PBEsol run on β-silicon nitride, As_N defect, Wyckoff 6h N site, charge state -2, off-centre As (remark: its small supercell probably lowers the symmetry) finished: distance r(As–Si) to the 2 nearest Si atoms adjacent to As or to its site before relaxation = 2.23 Å, k_stretch(As–Si) for the 2 nearest Si neighbouring As or its starting site = 13.1 eV/Å², arsenic–silicon separation (3rd closest Si atom neighbouring As or its initial position) = 2.24 Å, stretching constant k(As–Si) for the 3rd nearest Si among atoms neighboring As or its starting site = 11.1 eV/Å²